Simulation summary

crystal	symmetry	case	method	remark	result
freestanding ZrO2 membrane with (001) faces and 12 cation layers, derived from the polar oIII polymorph (Pca2_1)	-	polar axis c, with 1 × (F⁻ added on the positive face and O replaced by F on the negative face) per 27 Å² cell	r²SCAN+rVV10	not checked against measurements; the k-mesh can miss a band edge	ionisation energy of the positively polarised face 6.66 eV; VBM depth below the vacuum level of the negative polar face 7.30 eV; electron affinity (positive polarization face) 2.70 eV; E_vac − E_CBM at the negative polar face 3.33 eV; calculated band gap Eg (counting any surface states) 4.0 eV
boron arsenide	F-43m, #216	CTB on (111), a rotation twin, under 2% compressive biaxial strain in the plane	HSE06 on r²SCAN geometries	not checked against measurements	fault energy per unit area -8.3 mJ/m²
single Ni adatom on a monolayer of Ni adopting the in-plane lattice of Cu(111)	-	-	transition-state theory on PBEsol	not checked against measurements; the added element's arrangement is assumed; only a scale, as the barrier is under 3 kT	Γ_hop per path in the easiest direction at 100 °C 1.7e+11 s⁻¹; Γ_hop per path in the easiest direction at 250 °C 3.8e+11 s⁻¹; Γ_hop per path in the easiest direction at 400 °C 6.1e+11 s⁻¹
wurtzite-structure AlN containing 4.17 at.% strontium and 4.17 at.% germanium relative to total cations	-	stress-free, one quasi-random Al44Sr2Ge2N48 cell, single domain	r²SCAN+rVV10	not checked against measurements	C11 369 GPa; C12 135 GPa; C13 108 GPa; C33 358 GPa; C44 109 GPa
reaction of aqueous HF2⁻ with the arsenic-doped oxide model cluster Si(OH)3-OAs(OH)2 that breaks the Si–O bond	-	3 further explicit waters, etchant at 1 mol/L, associative path	r²SCAN-D4/SMD//B3LYP-D4	this method missed its lab check; the change with temperature is unreliable	log10 k (Eyring, per bond, k in s⁻¹, 80 °C, 1 M etchant) 5.4
WZ Al0.67Sc0.33N(0001) between N-terminated WN(0001) plates with no voltage across them	-	8 cation planes thick, ordered alloy with zigzag chains of the rarer cation, NiAs-type WN strained to fit the film, abrupt single-domain model	r²SCAN+rVV10	not checked against measurements; an electrode reconstructed; a band edge is near the Fermi level in r2SCAN+rVV10, so carriers may spill into the film	fraction of the bulk out-of-plane polarization retained at the center of the film 102 %
gas-phase reaction ScF → Sc + F	-	-	PBE0-D3(BJ)	not checked against measurements; a ground state's spin is unsure	bond-breaking enthalpy at 298 K 596.5 kJ mol⁻¹; ΔS of reaction at T = 298 K and p = 1 bar 111 J/(mol K)
rutile TiO2	-	(100) film strained 50% of the way to the lattice of RuO2, space group Pnn2, the ideal rutile cell's axes, single domain at 0 K and fixed strain	DFT-PBEsol	the same calculation in r2SCAN+rVV10 missed its lab check; functionals disagree on how polar it is; the cell is polar, so this may be a frozen ferroelectric's response; undoped rutile TiO2 comes out much too soft	Tr(ε_static)/3 167; total (electronic + ionic) out-of-plane dielectric constant 183; a-axis static dielectric constant 183; static dielectric constant along b 162; c-axis static dielectric constant 157
HfO2	P42/nmc	interstitial Fe	hybrid DFT (HSE06)	-	shortest Fe–O bond length, q = +6 1.76 Å; shortest Fe–O bond length, q = +3 1.86 Å; shortest Fe–O bond length, q = +2 1.97 Å; shortest Fe–O bond length, q = +1 2.11 Å; shortest Fe–O bond length, q = 0 2.10 Å
Ca-substituted polar orthorhombic ZrO2 with Ca on 3.12% of cation sites and 1.56% of the O sites vacant to compensate it	-	(111) film at 0% biaxial strain, one quasi-random Zr31CaO63 cell	r²SCAN+rVV10	-	effective coordination number around Ca 6.0; mean bond length at Ca sites 2.301 Å; effective coordination number around Zr 6.7; mean bond length at Zr sites 2.143 Å; effective coordination number around O 3.4; mean bond length at O sites 2.145 Å
conversion of H2O and SiCl(OSiH3)3 to HCl and Si(OH)(OSiH3)3 in an aqueous medium	-	undissociated molecules at 1 mol/L in pure water, no explicit solvent	ωB97M-V/C-PCM//B3LYP-D4	checked against only a few measurements	reaction Gibbs energy ΔrG at 25 °C -14.8 kJ mol⁻¹
elementary step *SiFI2 → *SiFI + *I on the Si/Ti-terminated (131) facet of TiSi2 (C54 structure, a < b < c)	-	-	harmonic transition-state theory on rev-vdW-DF2	this method missed its lab check on barriers; the barrier may be far too high, as the path may not begin at the reactant's lowest pose	log10 of the forward rate coefficient in s⁻¹ at 200 °C 8.9; log10 of the forward rate coefficient in s⁻¹ at 300 °C 9.5; log10 of the forward rate coefficient in s⁻¹ at 400 °C 9.9; log10 of the reverse reaction rate per site in s⁻¹ at unit coverages and 300 °C 3.8